Calculated properties

hexagonal Pt4CuInBi3 in P-6m2, No. 187 by DFT-r2SCAN → compression modulus 126 GPa
orthorhombic NbMoCN in Pmm2, No. 25 by DFT-PBEsol → compression modulus 353 GPa
trigonal KAu11Ga20 in P-3m1, No. 164 by r²SCAN+rVV10 → compression modulus 73 GPa
cubic K3CuO in Pm-3m, No. 221 by DFT-r2SCAN → compression modulus 20 GPa
trigonal CaLaSiI3 in P-3m1, No. 164 by DFT-r2SCAN → compression modulus 14 GPa
ZnBe2Se3 in P3m1 by r²SCAN+rVV10 → compression modulus 76 GPa
Rb2BiSbF8 in P21 by DFT-r2SCAN → compression modulus 26 GPa
rhombohedral sodium indate in R-3m, No. 166 by DFT-r2SCAN → compression modulus 105 GPa
Rb4Re2O9 in C2 by DFT-r2SCAN → compression modulus 28 GPa
orthorhombic Rb2AgAsSe4 in Fddd, No. 70 by r²SCAN+rVV10 → compression modulus 16 GPa
monoclinic CaMgSnO4 in P21/c, No. 14 by DFT-r2SCAN → compression modulus 150 GPa
wurtzite-stannite Cu2HgSiSe4 by DFT-r2SCAN → compression modulus 66 GPa
hexagonal RbBaSb in P63/mmc, No. 194 by DFT-r2SCAN → compression modulus 23 GPa
cubic PtInAs in F-43m, No. 216 by r²SCAN+rVV10 → compression modulus 123 GPa
orthorhombic SrO3 in Aea2, No. 41 by DFT-r2SCAN → compression modulus 65 GPa
monoclinic barium iodate in P21/c, No. 14 by r²SCAN+rVV10 → compression modulus 24 GPa
tetragonal Sc3ZnH4 in P4/mmm, No. 123 by DFT-r2SCAN → compression modulus 92 GPa
ScMnPd2 in P4/mmm by DFT-r2SCAN → compression modulus 127 GPa
orthorhombic LaGaSnO5 in Pbam, No. 55 by DFT-r2SCAN → compression modulus 157 GPa
tetragonal BaPt2Be2 in I4/mmm, No. 139 by DFT-r2SCAN → compression modulus 70 GPa
Al2Ta6O11 in P-3m1 by DFT-r2SCAN → compression modulus 225 GPa
Mn3FeRh6 in Cm by DFT-r2SCAN → compression modulus 190 GPa
tetragonal LiPd2Ga in P4/mmm, No. 123 by DFT-r2SCAN → compression modulus 129 GPa
orthorhombic RbKPdP2 in Cmcm, No. 63 by r²SCAN+rVV10 → compression modulus 29 GPa
tetragonal Y2Co2C3 in P-4m2, No. 115 by DFT-r2SCAN → compression modulus 140 GPa
monoclinic sodium metavanadate in Cc, No. 9 by r²SCAN+rVV10 → compression modulus 82 GPa
LiPt2In2Sn in P63/mmc by DFT-r2SCAN → compression modulus 110 GPa
cubic Sc3TaN4 in Pm-3m, No. 221 by DFT-r2SCAN → compression modulus 253 GPa
TbScSe2 in P-3m1 by DFT-r2SCAN → compression modulus 85 GPa
rhombohedral Cu15O8 in R-3m, No. 166 by DFT-r2SCAN → compression modulus 80 GPa
rhombohedral ZnBeTe2 in R3m, No. 160 by DFT-r2SCAN → compression modulus 54 GPa
rhombohedral CoAlO3 in R3c, No. 161 by r²SCAN+U → compression modulus 263 GPa